Computed values

At the r2SCAN-D4/SMD//B3LYP-D4 level, Al–O bond cleavage in Al(OH)F(H2O)-OAl(OH)2(H2O) (a cluster model of Al2O3) by H3PO4 in aqueous solution (3 further explicit waters, etchant at 1 mol/L, a path on which the metal first binds the new group) (remark: this method missed its lab check; the metal has fewer neighbors than in many solids, so may react far more easily than its film; the metal may hold too few waters; ωB97M-V's barriers on metals are below measured ones; forms with a further bridge, which can be much lower, were left out) shows a Gibbs free energy barrier at 25 °C (largest rise from the reactants or any preceding minimum) of 56.7 kJ mol⁻¹ and a log10 of the pseudo-first-order Eyring rate constant per bond in s⁻¹ at 25 °C and 1 mol/L etchant of 2.9.